| crystal | symmetry | theory | a [angstrom] | cell length c [angstrom] |
|---|---|---|---|---|
| CrTmSi3 | P6_3/mmc | DFT-PBE | 5.823 | 5.515 |